According to r2SCAN+rVV10//rev-vdW-DF2, the surface step cyclo[CH(SiH3)CHCHCHCH]* → (Cp)* + SiH3* on the Si-terminated C54-TiSi2(111) surface (remark: the same calculation in rev-vdW-DF2 missed its lab check) has a transition-state energy relative to the adsorbed reactant of 0.38 eV and a transition-state energy referenced to the vapour-phase reactant of -0.29 eV. According to PBE0-D3(BJ), gaseous NbCl5(PH3) has a shortest Nb–Cl bond distance between the central atom and a ligand of 2.268 Å, a longest Nb–Cl distance from central atom to ligand of 2.326 Å, a R(Nb-P), central atom-ligand of 2.704 Å, an intrinsic atomic orbital charge on the central Nb of 1.22 e and a Bader charge of the central Nb atom of 2.42 e. According to PBEsol ΔSCF on r2SCAN geometries, a nearest-neighbor Al_Zn–V_In pair in indium gallium zinc oxide (P2/m) (Ga and Zn ordered in rows, charge -2, on the In site with 6 O at 2.15 to 2.21 Å, atom: O with 1 Al at 1.75 Å and 2 In at 2.11 Å, 1.7 Å from the defect) (remark: such values missed their lab check) has an O 1s binding energy shift with respect to the corresponding site in the pristine bulk of -1.01 eV and a ΔEB(O 1s) relative to the perfect-crystal O site average of -1.24 eV. According to scalar-relativistic r2SCAN, an isolated pair of neutral K and Ru atoms (lowest electronic state found, positive if the Ru end is positive) has an electric dipole moment μ(r = 0.25 Å) of 0.64 D, an electric dipole moment μ(r = 0.3 Å) of -0.05 D, an electric dipole moment μ(r = 0.35 Å) of -0.95 D, an electric dipole moment μ(r = 0.4 Å) of -1.52 D, an electric dipole moment μ(r = 0.45 Å) of -2.01 D and an electric dipole moment μ(r = 0.5 Å) of -2.01 D. At the ωB97M-V with measured sublimation enthalpies level, the reaction Ru(MeCp)2(g) + 31 O3(g) → Ru(s) + 12 CO2(g) + 31 O2(g) + 7 H2O(g) (remark: this method missed its lab check) shows an enthalpy change of the reaction at 298 K of -125.54 eV. At the HSE06-D3(BJ)//r2SCAN+rVV10 level, the reaction O-H* + ZrCp(NMe2)3 → O-Zr(C5H5)(NMe2)2* + HNMe2 (first ligand exchange) on OH-terminated amorphous Ta2O5 (4.7 OH/nm²) (surface supercell of 1.27 nm²) (remark: not checked against measurements; one patch of a glass that a learned potential made) shows an adsorption energy before reaction (negative if bound) of -1.66 eV, a reaction energy with both reactants and products at infinite separation of -2.00 eV, a reaction energy for the lowest-energy site found, between separated reactants and separated products of -2.13 eV, a pre-desorption reaction energy, from separated reactants to adsorbed products of -2.90 eV and a desorption energy of the gaseous product of 0.90 eV. According to PBE0-D4//rev-vdW-DF2, solid Rh2(C11H19N2)4 (C11H19N2 has SMILES CC(C)(C)c1cc(C(C)(C)C)[n-]n1) (molecular crystal, space group C2/c, Z = 2 in the primitive cell) (remark: the same calculation in rev-vdW-DF2 missed its lab check on differences between like compounds; melting and decomposition are ignored; this method overstates metal-organics' vapor pressures, on average over tenfold) has a log10 of the vapor pressure in Pa at 25 °C of -7.7, a log10 of the vapor pressure in Pa at 250 °C of 3.5, a log10 of the vapor pressure in Pa at 300 °C of 4.7, a log10 of the vapor pressure in Pa at 350 °C of 5.8 and a T_subl at p_sat = 1 Torr of 480 K. At the DD-PBE0 on HSE06 geometries level, Co on Zn's site in wurtzite ZnO (P63mc) (charge +1, spin 2, about Cs symmetry, nucleus: Co with 4 O at 1.86 to 1.89 Å, part of the defect and with the most spin) (remark: not checked against measurements) shows a ⁵⁹Co nuclear quadrupole coupling constant of 214 MHz. At the transition-state theory on optB88-vdW//r2SCAN+rVV10 level, the reaction MoF6 → MoF5* + F* (opening one of the surface's Si-N bonds) on amorphous Si3N4 with 4.3 NH2 and 4.3 NH per nm² (1.16 nm² cell, gas at 10 Pa) (remark: r2SCAN+rVV10 missed its lab check on sticking probabilities; its edge-sharing tetrahedra may be unusually reactive; one patch of a glass that a learned potential made; the product can fall back, so it assumes a further step that takes 1 s; the slab has a lower form; with estimated vibrations) shows a log10 of the net rate per site in s⁻¹ at 150 °C, ignoring competing reactions of 4.2, a log10 of the net rate per site in s⁻¹ at 250 °C, ignoring competing reactions of 3.7, a log10 of the net rate per site in s⁻¹ at 350 °C, ignoring competing reactions of 1.1 and a log10 of the net rate per site in s⁻¹ at 450 °C, ignoring competing reactions of -0.9. According to HSE06, the V_Al defect in theta-aluminum(III) oxide (charge +2, spin 3/2, on the Al site with 4 O at a mean 1.77 Å, about C1 symmetry, nucleus: Al with 6 O at 1.85 to 2.00 Å, 1.9 Å from the atom with the most spin, mean of 2 alike) (remark: a lower, rearranged state exists; the state is in doubt; the ground state is unsure) has a ²⁷Al CQ of 3.59 MHz, an asymmetry parameter of the electric-field-gradient (EFG) tensor of 0.49, a ∫(ρ↑ − ρ↓) dV over the atom's Voronoi cell of -0.005 electrons, an atomic s spin population ρs (PAW sphere) of -0.003 electrons, an atomic p spin population ρp (PAW sphere) of -0.005 electrons and a d-orbital spin population in the atom's PAW sphere of -0.001 electrons. According to TASK on r2SCAN geometries, Si:As (Fd-3m, [As] = 2.3×10²⁰ cm⁻³, 0.463% of Si sites) (periodic dopants in charge state q = 0, undoped lattice parameters from r2SCAN, w/o SOC) (remark: the same calculation in HSE06 missed its lab check) has a Fermi level position above the VBM of 1.134 eV, an electron conductivity effective mass of 0.310 m_0 and an unscreened free-carrier plasma energy of 1.01 eV. At the HSE06 level, vacancy-compensated Al-doped Pca2₁ ZrO2 (Al on 12.5% of cation sites, vacancies on 3.12% of O sites) with the dopants filling adjacent cation planes normal to b in turn (no external stress, supercell composition Zr28Al4O62) (remark: not checked against measurements; the polar phase is strongly distorted) shows an orientationally averaged ε∞ of 4.47. According to LDA on r2SCAN+rVV10 geometries, a freestanding GeO2 thin film with (100) surfaces and 8 cation layers derived from the orthorhombic α-PbO2-type structure (Pbcn) (clean slab, indexed to a 4.3 × 5.3 × 4.8 Å bulk cell) (remark: not checked against measurements) has a surface energy (mean of both faces) of 1.92 J/m^2, a relative energy with respect to the bulk rutile phase (P42/mnm) of 471.1 meV per cation, a parent-crystal energy referenced to the bulk P42/mnm rutile phase of 91.3 meV per cation and an absolute electrostatic potential energy difference between the vacuum regions on either side of the slab of 0.00 eV. At the optB88-vdW//rev-vdW-DF2 level, the CH2NH* → CH2* + NH* step on the ScSi(010) slab with Sc and Si in its terminating layer (bulk axis order c < a < b) (remark: the same calculation in rev-vdW-DF2 missed its lab check; the program warned about an electronic state) shows a transition-state energy relative to the adsorbed reactant of 1.45 eV and a transition-state energy referenced to the vapour-phase reactant of -0.35 eV. At the HSE06 level, Al on Zr's site next to interstitial H in HfZrO4 (Pc) (an ordered alloy, in its lowest form at each charge) (remark: not checked against measurements) shows a (-2/0) CTL above the VBM of 4.41 eV, a shift per unit pressure of the (0/-2) defect level measured from the valence band edge, ET − EV of 8 meV/GPa and a ∂(E_CBM − ε(0/-2))/∂P of 3 meV/GPa. According to HSE06-D3(BJ)//r2SCAN+rVV10 with a ωB97M-V cluster correction, the reaction GeH4(g) → GeH3* + H* (dissociative adsorption) at the two atoms of one dimer (bare Si and bare Si) on otherwise H-covered Si(001)-2×1 (2.36 nm² cell) (remark: r2SCAN+rVV10 missed its lab check on barriers) has a ΔE‡ (from the adsorbed state) of 0.41 eV, an ETS relative to separated reactants of 0.03 eV, an activation energy of the reverse reaction of 2.60 eV and an overall reaction barrier, maximum energy rise from any state to a subsequent state of 0.41 eV. According to PBEsol, wz-Al0.83Sc0.17N with a cation-site Lu concentration of 8.33% (stress-free, one Al36Sc8Lu4N48 SQS, homogeneous ferroelectric reversal along the path through the layered-hexagonal nonpolar reference) (remark: not checked against measurements) has an activation barrier for ferroelectric switching of 104.2 meV per formula unit, an energy difference between the reversed and initial states at fixed dopant positions of 3.3 meV per formula unit and a ferroelectric polarization Ps along c, half of the total reversal 2P_s of 114.7 μC/cm². According to r2SCAN+rVV10, tellurium-doped Hf0.5Zr0.5O2 in the polar Pca2_1 phase, Te on 6.25% of cation sites (zero external stress, one Hf15Zr15Te2O64 SQS supercell, one domain, index 1 for the long axis and 3 for the polar axis, pointing along P relative to fluorite) (remark: not checked against measurements) has an elastic tensor component C44 of 92 GPa, an elastic tensor component C55 of 94 GPa and an elastic tensor component C66 of 125 GPa. According to PBEsol + Boltzmann transport with a constant mean free path, L10 CuAu (P4/mmm) (r2SCAN structure) (remark: not checked against measurements; the lattice has imaginary phonons at 295 K in one or more functionals) has a [ρ(B) − ρ(0)]/ρ(0) (orbital, B ⊥ J, mean of three axes, Bλ = 100 T nm) of 0.93 %, a [ρ(B) − ρ(0)]/ρ(0) (orbital, B ⊥ J, mean of three axes, Bλ = 1000 T nm) of 21 %, a longitudinal orbital MR (three-axis average, field × mean free path = 100 T nm) of 0.11 % and a longitudinal orbital MR (three-axis average, field × mean free path = 1000 T nm) of 1.9 %. According to HSE06, a single N-for-O substitution in an amorphous oxide with cation composition In:Ga:Zn = 2:3:1 (for EF at the conduction band minimum and ½N2 and ½O2 reservoirs, at the oxygen site formerly bound to gallium at 1.85 and 2.02 Å and indium at 2.09 Å) (remark: a learned potential made the glass; not checked against measurements, and a related check on crystals missed; a single hole may be bound too weakly; one site in one model) has a defect formation energy, q = 0 of 4.58 eV. At the PBEsol + non-self-consistent spin-orbit coupling level, a free-standing 2.94 nm thick (100) film of Pt (Fm-3m) (15 atomic layers, 300 K, current along [001]) (remark: not checked against measurements) shows a ballistic-limit G/W (chemical potential shift Δμ = -0.2 eV) of 57.4 G₀/nm, a ballistic-limit G/W (chemical potential shift Δμ = -0.1 eV) of 56.8 G₀/nm, a ballistic-limit G/W (chemical potential shift Δμ = +0.1 eV) of 44.6 G₀/nm and a ballistic-limit G/W (chemical potential shift Δμ = +0.2 eV) of 42.1 G₀/nm. At the r2SCAN level, titanium-doped Hf0.5Zr0.5O2 in the polar Pca2_1 phase, Ti on 12.5% of cation sites (σ = 0, Hf14Zr14Ti4O64 SQS (one configuration), homogeneous P reversal through P4_2/nmc) (remark: not checked against measurements; the tetragonal structure is distorted) shows an energy difference between the reversed and initial states at fixed dopant positions of 4.6 meV per formula unit and a ferroelectric polarization Ps along c, half of the total reversal 2P_s of 49.4 μC/cm². According to r2SCAN + Boltzmann transport with a constant mean free path, sodium thallide (P63/mmc) (r²SCAN geometry) (remark: this method missed its lab check; so anisotropic that a polycrystal's value can lie far from the mean) has a Hall carrier density at 295 K from the absolute value of the average Hall coefficient of 0.0837 ×10²² cm⁻³ and a Hall mobility per nanometre of carrier mean free path (T = 295 K) of 12.6 cm² V⁻¹ s⁻¹. At the r2SCAN level, polar Pca2₁ ZrO2 with anion-site N at 3.12% and charge-compensating O vacancies at 1.56% of the O sites (Zr32O61N2 supercell, +2% biaxial strain in the (111) film plane, monodomain, long axis in direction 1 and fluorite-referenced polarization in direction 3) (remark: not checked against measurements) shows a piezoelectric constant e33 of -1.12 C m⁻², a piezoelectric constant e31 of -2.43 C m⁻², a piezoelectric constant e32 of -1.85 C m⁻², a piezoelectric constant e15 of -0.36 C m⁻² and a piezoelectric constant e24 of 0.76 C m⁻². At the transition-state theory with Eckart tunneling on ωB97M-V//ωB97X-D3(BJ) level, the gas-phase reaction HfCl4 + Si(OH)(OSiH3)3 → Hf(OSi(OSiH3)3)Cl3 + HCl (second reactant: a molecular model of a lone silanol; surface modeled: silica) (remark: not checked against measurements; another of the model's groups binds in the highest saddle, which may lie too low; overstated, as the saddle lies below the reactants) shows a log10 of the bimolecular rate constant in cm³/(molecule·s) at 100 °C (high-pressure limit) of -13.9, a log10 of the bimolecular rate constant in cm³/(molecule·s) at 200 °C (high-pressure limit) of -14.6, a log10 of the bimolecular rate constant in cm³/(molecule·s) at 300 °C (high-pressure limit) of -14.9 and a log10 of the bimolecular rate constant in cm³/(molecule·s) at 400 °C (high-pressure limit) of -15.1. According to HSE06 on r2SCAN geometries, an In atom (bonded to 6 O at 2.08 to 2.31 Å) in In-Zn-O in the amorphous phase (In:Zn at. ratio 5:1) (melt-quench model no. 1, without defects) (remark: such values missed their lab check, which had only other elements; a learned potential made the glass) has a nuclear quadrupole interaction constant C_Q(¹¹⁵In) of 219 MHz. At the rev-vdW-DF2 on r2SCAN+rVV10 geometries level, one Ne atom in amorphous organosilicate dielectric (SiCOH) averaging 0.67 methyl groups per silicon atom (simulated as Si27C18O45H54) (at the minimum-energy site of one simulation cell, centre 3.18 Å from the closest atom of the guest-free glass, closest contact Ne···H = 3.13 Å) (remark: not checked against measurements; the glass is a bond-switching model) shows a solution energy (relative to the free gas, negative if bound) of -0.11 eV. According to r2SCAN molecular dynamics, one impact of a neutral 15 eV He atom on bare W(100) (incident along the normal, on a line that passes 1.63 Å from W at the top and 1.06 Å from W 1.5 Å below the top, slab at 0 K, depths below the host's highest atom, negative above it) (remark: one trajectory, not a mean) has a ΔPE at 16.3 fs of 9.08 eV, a ΔPE at 20 fs of 7.27 eV, a ΔPE at 23.6 fs of 13.02 eV, a ΔPE at 32.7 fs of 10.19 eV, a ΔPE at 69 fs of 10.24 eV and a ΔPE at 100.7 fs of 8.50 eV. According to LAK on r2SCAN geometries, a Ga atom (bonded to 4 O; to 5 O without the defect; 2.07 Å from the defect) at an O vacancy (charge +2; the missing O was bonded to 3 Ga; nearest metals Ga at 2.0 Å, Ga at 2.1 Å, Ga at 2.5 Å, In at 3.0 Å and Ga at 3.3 Å) in amorphous In-Ga oxide (In:Ga = 1:5) (remark: such values missed their lab check; a learned potential made the glass) has a ⁷¹Ga quadrupole coupling constant (C_Q) of -22.7 MHz. According to r2SCAN, Al substituting for Ti at the coincidence interface of C54 TiSi2(001) with Ru(0001) (substituting on the most compressed Ti site, one solute atom per 0.79 nm², matched at 1:3 surface cells, rotated by 29.9°, Ru strained by 2% and 1.4%, with a the shortest axis and c the longest) (remark: not checked against measurements; an idealized interface, with no sites tried inside the Ru) has an E_seg vs. substitutional solute in bulk TiSi2 (E_seg < 0: segregation favored) of -1.84 eV. According to r2SCAN-D4//ωB97X-D3(BJ), the SeCl + Cl channel of gas-phase SeCl2 dissociation (remark: not checked against measurements) has a bond dissociation energy at 0 K of 2.51 eV. According to r2SCAN + transition-state theory with a kT/h prefactor, host O atom near the interface of a-HfO2 on a-InGa3Zn2O8 (0.9 Å into the amorphous HfO2 from interface 2, total charge +1, reaction: O-H → H on another O, sought towards the channel's middle) (remark: one path at one site in one model; not checked against measurements) has a log10 of the reverse-reaction rate per second with zero-point vibrational energy correction, 125 °C of 6.3 and a log10 of the reverse-reaction rate per second with zero-point vibrational energy correction, 400 °C of 9.2.